Simulation summary

| formula | system | functional | remark | result |
|---|---|---|---|---|
| (001)-oriented polar orthorhombic HfO$_2$ film (space group Pca2_1) between two short-circuited RuAl(110) electrodes | 8 cation planes thick, CsCl-type RuAl strained to fit the film, abrupt single-domain model, polarization counted from cubic fluorite, at the interface that the polarization points toward | r2SCAN+rVV10 | not checked against measurements | areal density of contacts from the film's Hf to the electrode's Ru 16.6 per nm²; shortest length of contacts from the film's Hf to the electrode's Ru 2.63 Å; mean length of contacts from the film's Hf to the electrode's Ru 3.09 Å; areal density of contacts from the film's Hf to the electrode's Al 14.0 per nm²; shortest length of contacts from the film's Hf to the electrode's Al 2.82 Å; mean length of contacts from the film's Hf to the electrode's Al 3.11 Å |
| bare TiN(100) surface | (2,4-dimethylpentadienyl)(ethylcyclopentadienyl)ruthenium adsorbed on a full inhibitor layer of butanethiol (bound by BuSH → C4H9S* + ½ H2; 5.6 per nm²), less one molecule per cell,, slab cell with a surface area of 1.78 nm² | r2SCAN+rVV10 | its electronic state is in doubt; the reference layer relaxed to a lower form | shortest distance from the molecule's Ru to an inhibitor's H 3.17 Å; height of the precursor's Ru above the undisturbed layer's top heavy atom 2.9 Å; net Bader charge of the adsorbed molecule 0.02 e |